DFT results

At the PBE0-D3(BJ)/SMD//B3LYP-D4 level, the aqueous oxidation of the Si-Ge bond of Si(OH)-Ge at a corner of a ten-atom cage cut from silicon and capped with H, as on a (111) face, with Si elsewhere (a cluster model of SiGe) by peracetic acid (3 further explicit waters, etchant at 1 mol/L, multistep oxidation) (remark: this method missed its lab check; ωB97M-V's barriers for Ge and SiGe are far above those from measured etch rates) shows a Gibbs energy barrier at 25 °C (largest rise from the reactants or any minimum reached first) of 80.4 kJ/mol and a log10 of the Eyring rate per bond in s⁻¹ (25 °C, 1 mol/L of etchant) of -1.3.